Computed values

Q: What does rev-vdW-DF2 give for the reaction Ta((CH3)3CN)(N(CH3)2)2(NH3)* → Ta((CH3)3CN)(N(CH3)2)2* + NH3* on N-terminated ε-TaN(10-11)?
A: The TS Ta···N distance (bond cleavage) is 2.87 angstrom, the magnitude of the imaginary frequency at the transition state in the rigid-slab approximation is 64 cm-1, the net QTAIM charge on the adsorbate in the transition state is -0.20 e and the zero-point energy contribution to the forward activation barrier is -0.12 eV.